DFT results

formula; space group; functional; result
TaOF3; Cmcm; r2SCAN+rVV10; "rms displacement along one axis at 298 K (Ta) 0.071 Å; rms displacement along one axis at 298 K (O) 0.096 Å; rms displacement along one axis at 298 K (F) 0.121 Å"
Co2Ge; Pnma, no. 62; r²SCAN; "rms displacement along one axis at 298 K (Co) 0.073 Å; rms displacement along one axis at 298 K (Ge) 0.072 Å"